Simulation summary

theta-Al2O3 in C2/m, Si on Al's site next to a vacancy of O, charge 0, spin 1/2, on the Al site with 4 O at a mean 1.77 Å and the O site with 3 Al at a mean 1.79 Å, about C1 symmetry, nucleus: Al with 3 O at 1.81 to 1.87 Å and 1 Si at 2.45 Å, 2.99 Å from the atom with the most spin / PBEsol on HSE06 geometries / e²qQ/h of ²⁷Al: -7.16 MHz / spin-up minus spin-down electron count in the atom's Voronoi cell: 0.210 electrons
HCO adsorbed on Ru(10-15) precovered with 8.9 O per nm², 1.35 nm² cell / rev-vdW-DF2 (remark: the layer rearranges into a higher form than its reference, and a lower one may exist; the search may have missed a lower arrangement of the layer) / sum of net atomic Bader charges over the adsorbate: -0.24 e / adsorption-induced work function change: -0.02 eV / harmonic ν$_{max}$ of the adsorbate: 2865 cm⁻¹
Hf$_{0.5}$Zr$_{0.5}$O$_2$ (polar orthorhombic, No. 29) doped with Al and P on 6.25% and 6.25% of the cation sites respectively, zero stress, single Hf$_{14}$Zr$_{14}$Al$_2$P$_2$O$_{64}$ SQS, single domain, axis 1 ∥ long axis, axis 3 ∥ P (fluorite reference) / DFT-PBEsol (remark: not checked against measurements; functionals disagree widely) / piezoelectric coefficient e$_{33}$: -0.58 C/m²
interstitial-type O defect near the boundary of non-crystalline Al$_2$O$_3$ on non-crystalline InGaZnO$_4$, host a-Al$_2$O$_3$, depth from interface 2: 0.9 Å, bonded neighbors: 2 O at q = +2, 3 Al at q = -2, Fermi level: VBM of a-InGaZnO$_4$, reservoir: O$_2$ molecules / DFT-HSE06 (remark: one site in one model; not checked against measurements) / formation energy for a defect charge of -1: 3.61 eV / formation energy for a defect charge of -2: 5.43 eV
monoclinic HfO$_2$, Sr-Cu pair (Sr$_{Hf}$–Cu$_{i}$), charge state +1 / DFT-r2SCAN / Bader atomic charge at a single O site (distance to defect centre: 4.1 Å): -1.34 e / Bader atomic charge at a single Hf site (distance to defect centre: 4.5 Å): 2.65 e / Bader atomic charge at a single O site (distance to defect centre: 4.7 Å): -1.34 e
the reaction SiH4* → SiH3* + H* on Si-terminated CoSi2(111) precovered with 6.3 CH2CHCH2 per nm², 1.12 nm² cell / harmonic transition-state theory on RPBE//rev-vdW-DF2 (remark: the barrier may be too high, as the path starts above the reactants' lowest state; the surface itself rearranges; the layer rearranges into a higher form than its reference, and a lower one may exist; the search may have missed a lower arrangement of the layer; the barrier may be too low, as DFT didn't follow the whole path) / log10 of the reactive sticking probability at 300 °C, assuming no blocking by the layer: -27.5
amorphous In-Ga oxide (In:Ga = 1:5), Ga atom (with a share of the trapped electrons; neighbours O at 1.85, 1.86 and 1.90 Å; nearest metal In at 2.60 Å; 3.16 Å from the defect) at interstitial H (charge -1; as a hydroxyl; nearest metals Ga at 2.6 Å, In at 2.7 Å, Ga at 2.8 Å, Ga at 2.9 Å and Ga at 3.2 Å) / HSE06 on r2SCAN geometries (remark: such values missed their lab check; a learned potential made the glass; metals trap two of the electrons, and in HSE06 such forms are almost never as stable as charge +1; includes a lasting rearrangement of the glass) / C_Q(⁷¹Ga): -17.1 MHz / quadrupole asymmetry parameter η: 0.86
diamond cubic Si in Fd-3m, Pt on Si's site next to Se on Si's site, net spin 0 μB at charge +2 and 1 μB at charge +1 / DFT-HSE06 / (2+/+) level relative to the valence band maximum: 0.29 eV / (2+/+) level's depth below the conduction band minimum: 0.85 eV
3C-SiC, vanadium replacing Si, 3C polytype, charge -1, spin 1, about Td symmetry, nucleus: C with 4 Si at 1.88 to 1.90 Å, 3.61 Å from the atom with the most spin, mean of 12 alike / r2SCAN on HSE06 geometries (remark: in a test radical the isotropic part was over 25% off the all-electron value) / ¹³C isotropic hyperfine parameter a$_{iso}$: 0.04 MHz / axial component b of the carbon-13 hyperfine tensor (A∥ = a + 2b): 0.40 MHz
α-cristobalite SiO$_2$(101) surface with a single-silanol density of 4.9 nm⁻², reaction O-AlEt2* + O3 → O-AlEt(OOOEt)* (oxidant's insertion; following O-H* + AlEt3 → O-AlEt2* + C2H6; the grafted Al is bonded to one O and one OH of the surface), cell cross-section 1.63 nm² parallel to the surface / RPBE//r2SCAN+rVV10 (remark: not checked against measurements; a barrierless path may exist; a lower path may exist; a spin crossing wasn't calculated; an electron probably moves on adsorption; its electronic state is in doubt; one determinant describes ozone poorly; the surface has already gained unpaired spins) / ΔE‡ (from the adsorbed state): 0.11 eV
MoSi$_2$ in I4/mmm, Mn diffusing by the vacancy mechanism, replacing molybdenum, with a molybdenum-site vacancy as its partner / PBEsol on r2SCAN geometries / transition-state manganese magnetic moment: 0 μ_B
rock salt AlN with Li on 12.5% of the cation sites and P on 12.5% of the cation sites, stress-free, one quasi-random Al36Li6P6N48 cell / DFT (LDA) (remark: the same calculation in r2SCAN+rVV10 missed its lab check) / relative energy (wurtzite phase = 0): 91.9 meV per formula unit
atomic H adsorbed on Ni-terminated δ-Ni2Si(100) (axes b < a < c) precovered with 6.7 I per nm², 1.05 nm² cell / rev-vdW-DF2 / sum of net atomic Bader charges over the adsorbate: -0.17 e / adsorption-induced work function change: 0.04 eV / harmonic ν$_{max}$ of the adsorbate: 1475 cm⁻¹
TiN in Fm$\bar{3}$m, ordered alloy formed by replacing 1 out of every 8 N atoms with Cl, neutral Ti8N7Cl cell of symmetry Fm-3m, in tension along [100], other stresses relaxed / DFT-r2SCAN / dilatation at 15% applied strain in tension: 9.9 % / dilatation at 17.5% applied strain in tension: 11.6 % / dilatation at 20% applied strain in tension: 13.3 % / dilatation at 22.5% applied strain in tension: 15.0 %
N atom transfer from adsorbed CH$_2$N to the Al-terminated Ni$_2$Al$_3$(10$\bar{1}$1) surface, leaving CH$_2$* / optB88-vdW//rev-vdW-DF2 (remark: the same calculation in rev-vdW-DF2 missed its lab check; a structure isn't fully relaxed) / E$_a$ from the adsorbed reactant: 1.00 eV
cubic BN (F-43m) with a 1.56% Sn fraction on the B sublattice (1.3×10²¹ cm⁻³), regularly spaced neutral dopants, constrained to the pristine r2SCAN cell, no SO coupling / LAK on r2SCAN geometries (remark: not checked against measurements) / theoretical forbidden energy gap of the dopant-free host: 5.527 eV
amorphous In-Zn-O with In:Zn = 1:1, O atom (neighbours In at 2.09 Å (which has 5 O), Zn at 2.11 Å (5 O), In at 2.12 Å (5 O), In at 2.19 Å (6 O)), melt-quench model no. 6, without defects, 1 eV smearing, energy calibration from the experimental ZnO peak position / r2SCAN with half a core hole (remark: not checked against measurements; a learned potential made the glass) / cross section at the 1st of 3 maxima in the O K-edge NEXAFS spectrum: 1.13 Mb / σ$_{abs}$ at O K-edge peak 2 of 3: 0.97 Mb / O K-edge absorption cross section at the 3rd of 3 peaks: 0.85 Mb
bare wurtzite ZnO(10-10), ordered monolayer of the sulfonic acid C10H5F17O3S (R-SO3H → RSO3* + H*, R = 1H,1H,2H,2H-perfluorodecyl, H* on a surface anion) / r2SCAN+rVV10 on rev-vdW-DF2 geometries (remark: not checked against measurements; a small difference, which magnifies errors) / differential reaction energy per molecule from 1.99 to 2.39 molecules/nm² (negative = favorable): -3.6 eV / differential reaction energy per molecule from 2.39 to 2.98 molecules/nm² (negative = favorable): -4.2 eV
zincblende GaAs, C-vacancy pair (C$_{As}$–V$_{As}$), net magnetization 1 μB (q = +1), 0 μB (q = 0) / r2SCAN + one-dimensional multiphonon theory with HSE06 coupling (remark: one charge is never the lowest (negative U); one vibration describes it poorly; one charge would lose its carrier to a band; such values missed their lab check badly, and real capture can be far faster) / direct NMP hole capture cross section, 300 K, charge state 0: 1.6e-19 cm²
reaction Ti(CH3CH(CH3)O)3* → Ti(CH3CH(CH3)O)2* + CH3CH(CH3)O* on Si/Ti-terminated C54-TiSi2(131) (axes a < b < c) / r2SCAN+rVV10//rev-vdW-DF2 (remark: the same calculation in rev-vdW-DF2 missed its lab check; the barrier may be too low, as DFT didn't follow the whole path) / E$_a$ from the adsorbed reactant: 1.45 eV
alpha-GaN, Be-P pair (Be$_{Ga}$–P$_{N}$), charge state +1, C1 symmetry / PBEsol at r2SCAN's lattice / average distance between the defect Be atom and 3 neighboring N atoms: 1.699 Å
the reaction Ir(C2H4)2(acac)* → Ir(C2H4)2* + acac* on Ir(211) precovered with 6.6 CH3 per nm², 1.82 nm² cell, acac: acetylacetonate / harmonic transition-state theory on r2SCAN+rVV10//rev-vdW-DF2 (remark: the same calculation in rev-vdW-DF2 missed its lab check on clean surfaces' barriers; the barrier may be far too high, as the path may not begin at the reactant's lowest pose; DFT didn't follow the whole path; may be too fast, as any rise to the separated fragments isn't counted) / log10(k$_f$/s⁻¹) at 200 °C: 6.2 / log10(k$_f$/s⁻¹) at 300 °C: 6.9 / log10(k$_f$/s⁻¹) at 400 °C: 7.4
Si$_2$Cl$_6$(ads) → SiCl$_2$SiCl$_3$(ads) + Cl(ads) over EtCp-precovered (1.9 per nm²) Co/Si-terminated CoSi(100), 1.56 nm² of surface per periodic cell / r2SCAN+rVV10//rev-vdW-DF2 (remark: the same calculation in rev-vdW-DF2 missed its lab check on clean surfaces' barriers; the slab's lower magnetic state isn't used; the clean surface's cell may differ in width) / change in transition-state energy from the clean surface, with both energies relative to the gas: 0.31 eV
the aqueous conversion of [Te(HO2)2(OH)2(H2O)] (distorted square pyramidal, singlet, ligand bound by 2 O, protonated at O ×2) to [Te(HO2)2(OH)2] (seesaw, singlet, ligand bound by 2 O, protonated at O ×2), balanced by liquid water; ligand, in any protonation state: peroxide / ωB97M-V/SMD//B3LYP-D4 with no outer waters (remark: not checked against measurements) / ΔG⦵ at 25 °C: -6.9 kJ mol⁻¹
the gas-phase reaction Ru(C6H6) + C6H5OH → RuH(OC6H5)(C6H6), second reactant: a molecular model of a phenolic hydroxyl; surface modeled: an oxidised carbon mask, or a resist / ωB97X-D3(BJ) (remark: the new group bends back onto the metal, which a surface may not allow) / Mayer bond order (MBO) of the cleaved H–O bond in the product: 0.00 / MBO(Ru–O) for the new bond in the product: 0.55
SiH$_4$ on Ni/Si-terminated NiSi(111) with 1.9 dmap nm⁻² preadsorbed, 1.54 nm² cell, dmap: 1-dimethylamino-2-propoxide / rev-vdW-DF2 (remark: this method missed its lab check on clean surfaces; an adsorbed state may be short-lived; the layer has a lower arrangement that the search missed) / adsorption energy, with more negative values meaning stronger binding: -0.41 eV
polar orthorhombic (Pca21) HfO2 with Ba on 6.25% of the cation sites and compensating vacancies on 3.12% of the O sites, (001) film at +2% biaxial strain, one quasi-random Hf30Ba2O62 cell, lowest unconstrained path found for polarization reversal in 32 formula units / r2SCAN+rVV10 / V$_{TS}$ per cation: 35.16 Å³ / theoretical band gap (at the transition state): 4.77 eV
BeTe in F$\bar{4}$3m, (111)[1$\bar{1}$0] shear loading, all other σ$_{ij}$ = 0 / DFT-r2SCAN / stored elastic energy under 1.4% shear deformation: 0.5 meV atom⁻¹ / stored elastic energy under 3.5% shear deformation: 3.1 meV atom⁻¹ / stored elastic energy under 7% shear deformation: 12.4 meV atom⁻¹ / stored elastic energy under 10.5% shear deformation: 27.5 meV atom⁻¹ / stored elastic energy under 14% shear deformation: 48.0 meV atom⁻¹ / stored elastic energy under 17.5% shear deformation: 73.3 meV atom⁻¹
F diffusion in bulk Cu / DFT-r2SCAN (remark: this method missed its lab check) / E$_m$(F_Cu–V_Cu): 1.04 eV / interstitial F migration barrier: 0.21 eV
bare (110)-oriented tungsten surface, C atom (in C6H14N; bonded to H, N and 2 C; one of 2 alike) of the adsorbed product of the step SiH3(NiPr2) → SiH3* + NiPr2*, areal coverage of 0.88 per square nanometer / r2SCAN ΔSCF on r2SCAN+rVV10 geometries (remark: not checked against measurements; the product may have lower forms) / core-level C 1s binding-energy shift (relative to C bonded to H, N and 2 C in gaseous SiH3(NiPr2), after adding the adsorbate-free surface's work function): -0.89 eV / initial-state part of the C 1s shift (relative to C bonded to H, N and 2 C in gaseous SiH3(NiPr2), after adding the adsorbate-free surface's work function): 1.80 eV / final-state (screening) part of the C 1s shift (relative to C bonded to H, N and 2 C in gaseous SiH3(NiPr2), after adding the adsorbate-free surface's work function): -2.69 eV
gaseous Al(OEt), name: ethoxoaluminium / G0W0@ωB97X-D3(BJ)//ωB97X-D3(BJ) / binding energy of the occupied level numbered 1 from the HOMO, degenerate sets counted once: 8.8 eV
Hf on Zn's site near the interface of amorphous HfO2 on amorphous InGaZn4O7, 1.5 Å into the amorphous InGaZn4O7 from interface 1, at a site bonded to 4 O, Fermi level at the VBM of amorphous InGaZn4O7, against hcp Hf and hcp Zn / HISS (remark: one site in one model; includes a wider rearrangement of the stack; not converged with the cell's size; a hybrid's energy for a metal is a doubtful reference; not checked against measurements) / formation energy for a defect charge of +2: -11.90 eV